SrAg5In (I-4m2) by SCAN (remark: doubtful: it includes the strain energy of another functional's geometry) => formation enthalpy -0.21 eV per atom